Within r²SCAN shifted to the HSE06 gap, Cs3KCd2Sn2 (space group Pm) is found to have a computed absorption onset relative to the band gap of 0.07 eV, a photon energy hν at the 10 per micron onset of direct absorption of 1.54 eV, an α at 589 nm (direct transitions only) of 39 per μm and a photovoltaic efficiency limit of a 0.5 μm film from direct optical transitions of 19.7 %. Ca3AgSn (space group Cmcm) was studied in r2SCAN, where its interband imaginary permittivity ε″ at 3 eV equals 6.1 and its interband imaginary permittivity ε″ at 5 eV equals 4.3. Within HSE06, BaZnSi (space group Pmmm) is found to have a computed VBM–CBM gap of 0.00 eV. Within r2SCAN, YRuO4 (space group P21/c) is found to have an energy separation to the next valence band of the same spin of 0.00 eV.